Calculated properties

At the strained cells' stresses (r²SCAN+U) level, CdI2-type nickel dioxide (temperature: 600, bands: hse06, carriers: electrons, doping: 19) shows a longitudinal elastic modulus (AMSET input) of 121 GPa.

At the strained cells' stresses (r²SCAN+U) level, NaCu2VO4 (I-42m) (temperature: 600, bands: hse06, carriers: holes, doping: 19) shows a longitudinal elastic modulus (AMSET input) of 122 GPa.

At the strained cells' stresses (r²SCAN) level, Mg2GeTe4 (Pnma) (temperature: 900, bands: hse06, carriers: holes, doping: 19) shows a longitudinal elastic modulus (AMSET input) of 61 GPa.

At the strained cells' stresses (r²SCAN+rVV10) level, MgSb2Te2Se2 (R-3m) (temperature: 300, bands: hse06, carriers: electrons, doping: 19) shows a longitudinal elastic modulus (AMSET input) of 63 GPa.